Calculations on gaseous GeH2(NH2)2 (name: diaminogermane) with binary-encounter-Bethe (BEB) theory on G0W0 levels//ωB97X-D3(BJ) (remark: not checked against measurements) yield a k_ion (Maxwellian electrons, kBT = 2 eV) of 2.7e-16 m³/s, a k_ion (Maxwellian electrons, kBT = 3 eV) of 2.2e-15 m³/s, a k_ion (Maxwellian electrons, kBT = 5 eV) of 1.4e-14 m³/s and a k_ion (Maxwellian electrons, kBT = 10 eV) of 7.1e-14 m³/s.

With ωB97M-V/SMD//B3LYP-D4, we obtain for the aqueous cleavage of the Si-O bond of Si(OH)2-O in the ring Si(OH)2O(SiH2O)4 (a cluster model of SiO2) by HF2⁻ (explicit solvation by 3 further H2O, 1 mol dm⁻³ etchant, by an associative mechanism) (remark: this method missed its lab check; no saddle was found, so a constrained structure stands in for it) an E_elec(TS2, Si–O breaking and H transfer) − E_elec(separated reactants) of -25.9 kJ mol⁻¹.

With HSE06-D3(BJ)//r²SCAN+rVV10, we obtain for the reaction O-H* + (O)2Ta(NMe2)3* → (O)3Ta(NMe2)2* + HNMe2 (later ligand exchange; following O-H* + Ta(NMe2)5 → O-Ta(NMe2)4* + HNMe2 and then O-H* + O-Ta(NMe2)4* → (O)2Ta(NMe2)3* + HNMe2; the grafted Ta is bonded to two O and one OH of the surface) on hydroxylated α-Al2O3(0001) with 15.3 bridging OH per nm² (1.37 nm² supercell) (remark: r2SCAN+rVV10 missed its lab check on barriers; the path ends above the lowest product, and the step's own rise may be far lower) an overall barrier for reaction and desorption, taken as the largest uphill energy difference from any earlier to any later state of 1.94 eV.

With r²SCAN+rVV10, we obtain for a short-circuited Ru(0001)/wurtzite AlN(0001)/Ru(0001) capacitor (8 cation planes thick, hcp Ru strained to fit the film, abrupt single-domain model, with 2/3 N added for each outermost cation at its top interface, polarized away from the top interface, planes counted from the interface that the polarization points away from) (remark: not checked against measurements) a layer-averaged cation Bader charge (cation layer 1) of 2.39 e, a layer-averaged cation Bader charge (cation layer 2) of 2.39 e, a layer-averaged cation Bader charge (cation layer 3) of 2.40 e, a layer-averaged cation Bader charge (cation layer 4) of 2.40 e, a layer-averaged cation Bader charge (cation layer 5) of 2.40 e and a layer-averaged cation Bader charge (cation layer 6) of 2.40 e.

Calculations on the reaction Ga(CH3)3(g) → Ga(CH3)2* + CH3* (dissociative adsorption; Ga(CH3)2 goes to the N atom and CH3 to the In atom) at two top atoms that face each other across a trough (bare In and bare N) on clean InN (10-10) facet (1.61 nm² surface cell) with HSE06-D3(BJ)//r²SCAN+rVV10 (remark: r2SCAN+rVV10 missed its lab check on barriers) yield an activation energy with respect to the adsorbed reactant of 0.04 eV, an energy of the transition state above the separated reactants of -1.99 eV and a ΔE‡_rev of 0.26 eV.

Calculations on vacancy-mediated migration of In in cubic RuAl (ruthenium aluminide) (Pm-3m, no. 221) (on the Al sublattice, in a pair with one Al vacancy) with PBEsol on r²SCAN geometries (remark: not checked against measurements; a structure wasn't relaxed in its final electronic state; an upper bound; activation energies built on it missed their lab check) yield an activation energy for migration in three dimensions of 3.49 eV and a highest saddle-point energy for solute jumps, relative to the most stable solute–vacancy pair of 3.39 eV.

With r2SCAN, we obtain for a Zn atom (bonded to 4 O; to 6 O without the defect; 2.69 Å from the defect) at an O vacancy (charge 0; the missing O was bonded to 3 Ga and 1 Zn; nearest metals Ga at 1.6 Å, Ga at 1.8 Å, Ga at 2.1 Å, Zn at 2.7 Å and Ga at 3.5 Å) in amorphous Ga-Zn oxide (Ga:Zn = 5:1) (remark: not checked against measurements; a learned potential made the glass; with the core hole its sign may differ) an initial-state zinc 1s core-electron binding energy minus its mean value in the film without defects of 0.19 eV and an initial-state Zn 1s core-level binding energy shift relative to the same atom in the defect-free structure of 0.11 eV.

With r2SCAN, we obtain for α-Ga2O3 (R-3c) with a 3.12% Ta fraction on the Ga sublattice (1.3×10²¹ cm⁻³) (neutral dopant array, unrelaxed cell (undoped r2SCAN lattice), site symmetry 1, SOC off) (remark: the same calculation in HSE06 missed its lab check; another form is close in energy, and other methods may prefer it) a rigid-band electron optical effective mass of the undoped host at equal carrier density of 0.438 m_0 and a rigid-band unscreened plasma energy of the pristine host at equal electron density of 2.02 eV.

Calculations on orthorhombic PdSi (palladium monosilicide) (Pnma, no. 62) (MnP structure with b < a < c, sheared on the (010) plane in the [100] direction, remaining stresses relaxed to zero) with RPBE (remark: the same calculation in r2SCAN missed its lab check) yield an ideal shear strength (first maximum of the true stress) of 7.78 GPa.

With r2SCAN, we obtain for a Ga-site vacancy close to the interface of Si3N4 on the polar Al0.25Ga0.75N faces (3.2 Å into the Al0.25Ga0.75N from interface 1, the metal face, (0001), of Al0.25Ga0.75N against Si3N4, site bonded to 4 N) (remark: one site in one model; a metastable level in HSE06; the defect moves or rebonds away from this site; includes a wider rearrangement of the stack; a broken-symmetry spin state; the same calculation in HSE06 missed its lab check) a +2/+1 CTL relative to the Al0.25Ga0.75N VBM of 0.41 eV.

With HSE06, we obtain for the In–O complex (In_{Ga}–O_{i}) in beta-gallium oxide (C2/m, no. 12) (charge -1, spin 1/2, on the Ga site with 6 O at a mean 2.00 Å, about C1 symmetry, nucleus: O with 3 Ga at 1.86 to 1.92 Å, 2.15 Å from the atom with the most spin) (remark: this charge is never the stable one) a p-projected spin magnetization within the atom's PAW sphere of 0.147 electrons.

With r2SCAN, we obtain for one additional O atom incorporated in an amorphous TiB2 matrix (in one cell, at the highest saddle of the easiest endless path, with nearby atoms B 1.36, Ti 1.90, Ti 2.04, Ti 2.40 Å away) (remark: a learned potential made the glass) an imaginary vibrational frequency of O in the fixed host, lowest of three modes of 169 cm^-1, a vibrational wavenumber of O in the frozen host (intermediate of three modes) of 469 cm^-1 and a vibrational frequency ν_max of O (highest of 3 modes, fixed host) of 897 cm^-1.

Calculations on a free-standing 0.74 nm diameter [2-1-10] nanowire of Cu2Al3 (P-3m1) (12 atoms per repeat, as Al7Cu5, 300 K, current along the wire) with r2SCAN (remark: not checked against measurements; partly reconstructed from the ideal cut) yield a ballistic Landauer conductance at μ − EF = -0.2 eV of 4.04 G₀, a ballistic Landauer conductance at μ − EF = -0.1 eV of 4.12 G₀, a ballistic Landauer conductance at μ − EF = +0.1 eV of 5.96 G₀ and a ballistic Landauer conductance at μ − EF = +0.2 eV of 5.68 G₀.

Calculations on an ordered monolayer of the phosphonic acid C11H25O4P (R-PO(OH)2 → RPO3H* + ½ H2, R = 11-hydroxyundecyl) on (111) face of bare iridium (5.24 molecules/nm², 1 per cell) with rev-vdW-DF2 (remark: this kind of calculation missed its lab check) yield a molecular layer thickness, taken as the vertical distance from the uncoated surface's top atom to the layer's top atom, H not counted of 16.4 Å.

Calculations on Ga on Al's site next to interstitial N in wurtzite AlN (P63mc) (charge +2, spin 1/2, about C1 symmetry, nucleus: N with 4 Al at 1.85 to 1.91 Å, 2.85 Å from the atom with the most spin) with PBEsol on HSE06 geometries yield a ¹⁴N Fermi contact hyperfine constant of 4.45 MHz, an axial part b of the ¹⁴N hyperfine interaction (A∥ = a_iso + 2b) of 1.65 MHz, a ¹⁴N quadrupole coupling constant e²qQ/h of 0.28 MHz and a Voronoi atomic spin population ρ of 0.030 electrons.

Calculations on an O atom (bonded to 4 In at 2.13 to 2.28 Å) in amorphous In-Zn oxide (In:Zn = 2:1) (defect-free, quenched sample 5) with LAK on r²SCAN geometries (remark: such values missed their lab check; a learned potential made the glass) yield a nuclear quadrupole coupling constant C_Q of ¹⁷O of 2.29 MHz.

With rev-vdW-DF2, we obtain for the reaction Ru(hfac)2(CO)2* → Ru(hfac)2(CO)* + CO* on Ru(0001) precovered with 3.8 NH per nm² (1.59 nm² cell, hfac: hexafluoroacetylacetonate) a dTS(Ru-C), breaking bond of 2.41 Å, a rigid-slab imaginary frequency at the first-order saddle point, given as a positive number of 54 cm^-1, a net Bader charge of the adsorbate at the transition state of -1.72 e and a ZPE(TS) − ZPE(reactant state) of 0.00 eV.

With rev-vdW-DF2 with spin-orbit coupling, we obtain for a bilayer of GaSe-type GaInS2 (S-In-Ga-S from the bottom) on HfSe2 in AbC BccB stacking (stacking listed bottom to top, anions in uppercase, layers strained to a common in-plane lattice constant) (remark: not checked against measurements) a zone-center VBM energy with the top-side vacuum level set to zero of -5.202 eV, a layer-projected weight of the valence band maximum (VBM) on layer 1 from the bottom of 100 %, a layer-projected weight of the valence band maximum (VBM) on layer 2 from the bottom of 0.00 %, an EC(M) − E_vac,top of -4.903 eV, a CBM weight on layer 1 from the bottom of 99 % and a CBM weight on layer 2 from the bottom of 1 %.

With r2SCAN, we obtain for diffusion of interstitial Be in orthorhombic IrSi (iridium monosilicide) (Pnma, no. 62) (lattice parameters b < a < c) a net atomic charge of Be from Bader analysis, lowest-energy state of 1.63 e, a local magnetic moment on Be in the most stable configuration of 0 μB, a ground-state relaxation volume of 6.6 Å^3, a d_min(Be-Si) in the lowest-energy configuration of 2.19 Å and a d_min(Be-Ir) in the lowest-energy configuration of 2.37 Å.

Calculations on SiHCl3* → SiHCl2* + Cl* on the Si-terminated NiSi2(111) surface with 5.2 CH2CHCH2/nm² preadsorbed (surface cell area 1.15 nm²) with optB88-vdW//rev-vdW-DF2 (remark: not checked against measurements; the surface itself rearranges; the layer has a lower arrangement that the search missed; the search may have missed a lower arrangement of the layer) yield a reaction energy with each species adsorbed separately of 0.15 eV.

With LAK on r²SCAN geometries, we obtain for an In atom (bonded to 6 O; 3.41 Å from the defect) at an O vacancy holding two H (charge 0; as two H on metals; the missing O was bonded to 2 In and 2 Ga; nearest metals Ga at 2.2 Å, In at 2.3 Å, In at 2.4 Å, Ga at 2.5 Å and In at 3.4 Å) in amorphous phase of In-Ga-Zn-O with 2:3:1 cation stoichiometry (remark: such values missed their lab check, which had only other elements; a learned potential made the glass) a C_Q(¹¹⁵In) of -186 MHz.

Calculations on an O atom (bonded to 3 Al at 1.80 to 1.83 Å; 4.6 Å from the defect's centre; 0.2 Å into the amorphous Al2O3 from the interface) at an O vacancy (charge 0; 2.2 Å into the amorphous InGaZn4O7 from the interface) in a stack of non-crystalline Al2O3 layer over a non-crystalline InGaZn4O7 underlayer with PBEsol ΔSCF on HSE06 geometries (remark: atoms' shifts narrowly missed their lab check; one small model of the interface) yield an O 1s BE shift vs. the same atom without the defect of -0.03 eV, an O 1s core-level shift in the initial-state approximation, with respect to the same atom in the absence of the defect of -0.04 eV and a core-hole screening contribution to the O 1s shift with respect to the same atom in the absence of the defect of 0.01 eV.

Calculations on the activated complex for hydrogen diffusion into the (100) face of molybdenum (θ_H = 10.1 nm⁻² (8 atoms/cell), least-bound adatom between its lowest on-surface minimum and its lowest subsurface minimum at depth ≤ 2.15 Å, rest of the adlayer still adsorbed) with rev-vdW-DF2 (remark: the saddle leads to a state with another adatom moved) yield a z(H) − z(top atoms of clean surface) of -1.02 Å, a nearest H–Mo separation of 1.80 Å, a r(H···H) to the closest other H in the layer of 2.26 Å and an AIM atomic charge q_H of -0.49 e.

Calculations on a-In-W-Zn-O (In:W:Zn = 3:1:2) containing an H_i defect with HISS (remark: a learned potential made the glass; the activation energy is too high, to judge by measurements on In-Ga-Zn oxides) yield a standard deviation over samples of the long-range migration barrier from the deepest site, charge +1 of 0.18 eV.

Calculations on an O atom (neighbours Ga at 1.90 Å (which has 5 O), In at 2.01 Å (4 O), In at 2.03 Å (5 O); 2.67 Å from the defect) at an O vacancy (charge 0; the missing O was bonded to 4 In; nearest metals In at 1.9 Å, In at 2.3 Å, In at 2.6 Å, In at 2.6 Å and In at 2.8 Å) in amorphous In-Ga-Zn oxide (In:Ga:Zn = 3:1:1) with LAK ΔSCF on r²SCAN geometries (remark: not checked against measurements; a learned potential made the glass; it may ionize in a larger cell) yield an EB(O 1s) − ⟨EB(O 1s, defect-free film)⟩ of -0.16 eV.

With binary-encounter-Bethe (BEB) theory on G0W0 levels//ωB97X-D3(BJ), we obtain for gaseous Zr(OiPr)3 (name: triisopropoxozirconium) (remark: not checked against measurements) an electron-impact TICS at 8 eV of 0.538 Å², an electron-impact TICS at 10 eV of 1.01 Å², an electron-impact TICS at 12 eV of 2.33 Å², an electron-impact TICS at 15 eV of 5.86 Å², an electron-impact TICS at 20 eV of 14.0 Å² and an electron-impact TICS at 30 eV of 25.6 Å².

Calculations on Ag(111) with adsorbed BCl3 and no other surface species or termination layer (non-dissociative adsorption, θ = 0.87 nm⁻²) with r²SCAN+rVV10 (remark: this method missed its lab check) yield a binding energy to the surface (negative if bound) of -0.48 eV.

With r2SCAN, we obtain for an ordered alloy with B on 1 of 8 Ga sites in GaN (P63mc) (wurtzite structure, neutral Ga7BN8 cell of symmetry P3m1, in tension along [0001], other stresses relaxed) an elastic strain energy per atom under a tensile strain of 1% of 1.2 meV per atom, an elastic strain energy per atom under a tensile strain of 2.5% of 7.8 meV per atom, an elastic strain energy per atom under a tensile strain of 5% of 30.8 meV per atom, an elastic strain energy per atom under a tensile strain of 6.2% of 47.3 meV per atom, an elastic strain energy per atom under a tensile strain of 7.5% of 66.5 meV per atom and an elastic strain energy per atom under a tensile strain of 8.1% of 76.7 meV per atom.

Calculations on the Al–Al complex (Al_{Sn}–Al_{Sn}) in rutile tin dioxide (charge 0, spin 1, about C1 symmetry, nucleus: Sn with 6 O at 2.06 to 2.10 Å, 3.54 Å from the atom with the most spin) with HSE06 (remark: the isotropic part lacks core polarization) yield an isotropic ¹¹⁹Sn hyperfine coupling constant A_iso of 14.9 MHz and an anisotropic ¹¹⁹Sn hyperfine coupling constant b (A∥ = a + 2b) of -0.41 MHz.

Calculations on B on Si's site next to a vacancy of C in 4H-SiC (P63mc) (4H polytype, charge 0, Cs symmetry) with r2SCAN yield an interatomic distance d_B–C from the defect B, averaged over 3 adjacent C atoms of 1.639 Å and a net μ_spin of 1 μB.

Calculations on the reaction Ni(CH2CHCH2)(Cp)* → Ni(cyclo[CCHCHCHCH])(CH2CHCH2)* + H* on Al-terminated NiAl(100) with harmonic transition-state theory on optB88-vdW//rev-vdW-DF2 (remark: the same calculation in rev-vdW-DF2 missed its lab check on barriers) yield a lg(k_fwd/s⁻¹) at 200 °C of 2.0, a lg(k_fwd/s⁻¹) at 300 °C of 4.0, a lg(k_fwd/s⁻¹) at 400 °C of 5.4 and a log10 of the probability of reaction per surface impingement from the gas at 300 °C of 0.0.

With RPBE//rev-vdW-DF2, we obtain for AlH2Cl adsorbed on Al-terminated D023-ZrAl3(110) (remark: the same calculation in rev-vdW-DF2 missed its lab check on binding energies) an adsorption Gibbs free energy ΔG_ads(T, p) at T = 200 °C and p = 10 Pa, harmonic approximation of -0.41 eV, an adsorption Gibbs free energy ΔG_ads(T, p) at T = 300 °C and p = 10 Pa, harmonic approximation of -0.15 eV and an adsorption Gibbs free energy ΔG_ads(T, p) at T = 400 °C and p = 10 Pa, harmonic approximation of 0.11 eV.